First-principles data

At the r2SCAN, from the optical spectrum level, Na3SbF2 [P-3m1, No. 164] (wavelength: 633, thickness: 10) shows a plasma frequency of the Drude term of 5.20 eV.
According to r2SCAN, from the optical spectrum, Y4PdAg3 [Im-3m, No. 229] has a plasma frequency of the Drude term of 5.08 eV.
At the PBEsol, from the optical spectrum level, PdTe5 [P-3m1, No. 164] (wavelength: 532, thickness: 10) shows a plasma frequency of the Drude term of 5.04 eV.
According to r2SCAN+rVV10, from the optical spectrum, KBaBi2O6 [I-42m] has a plasma frequency of the Drude term of 3.88 eV.
According to r2SCAN, from the optical spectrum, AcBiTe [I4/mmm, No. 139] has a plasma frequency of the Drude term of 4.22 eV.
At the r2SCAN+rVV10, from the optical spectrum level, SbTe [Fm-3m, No. 225] shows a plasma frequency of the Drude term of 10.41 eV.
At the r2SCAN+rVV10, from the optical spectrum level, NaHgCl [P4/nmm] shows a plasma frequency of the Drude term of 4.26 eV.
At the r2SCAN, from the optical spectrum level, Hf3TcCl2 [P4mm] shows a plasma frequency of the Drude term of 2.57 eV.
According to PBEsol, from the optical spectrum, Mg2Cd [I4/mmm, No. 139] (wavelength: 633, thickness: 10) has a plasma frequency of the Drude term of 8.52 eV.
At the r2SCAN, from the optical spectrum level, LiMg2Ga [Fm-3m] shows a plasma frequency of the Drude term of 3.79 eV.
According to r2SCAN+rVV10, from the optical spectrum, HgI4 [P-4m2, No. 115] has a plasma frequency of the Drude term of 4.55 eV.
At the r2SCAN, from the optical spectrum level, LiCu3S8 [C2/m] shows a plasma frequency of the Drude term of 4.27 eV.
According to r2SCAN, from the optical spectrum, Cu3Se8 [R-3, No. 148] has a plasma frequency of the Drude term of 3.57 eV.
At the PBEsol, from the optical spectrum level, MoNiP8 [P-31c, No. 163] (wavelength: 633, thickness: 10) shows a plasma frequency of the Drude term of 1.61 eV.
According to r2SCAN+rVV10, from the optical spectrum, YCI [C2/m] has a plasma frequency of the Drude term of 2.86 eV.
At the r2SCAN, from the optical spectrum level, ZrReBe [Pnma] shows a plasma frequency of the Drude term of 3.47 eV.
According to r2SCAN, from the optical spectrum, Ti3SnC [Pm-3m, No. 221] has a plasma frequency of the Drude term of 1.55 eV.
According to r2SCAN+rVV10, from the optical spectrum, K2Ag3BH4 [P-3, No. 147] has a plasma frequency of the Drude term of 4.42 eV.
At the r2SCAN, from the optical spectrum level, Ca2PdSiC6 [P-6m2, No. 187] shows a plasma frequency of the Drude term of 4.12 eV.
According to r2SCAN, from the optical spectrum, LiMgPtAl [F-43m, No. 216] has a plasma frequency of the Drude term of 7.64 eV.
At the r2SCAN, from the optical spectrum level, SrAuSn3 [I4mm, No. 107] shows a plasma frequency of the Drude term of 4.80 eV.
According to r2SCAN+rVV10, from the optical spectrum, layered perovskite Sr2MoO4 [I4/mmm, No. 139] has a plasma frequency of the Drude term of 2.42 eV.
According to r2SCAN, from the optical spectrum, Mg2ZnGa2 [I4/mmm, No. 139] has a plasma frequency of the Drude term of 8.13 eV.
According to r2SCAN, from the optical spectrum, YAl2 (yttrium dialuminide) [P6_3/mmc, No. 194] has a plasma frequency of the Drude term of 3.92 eV.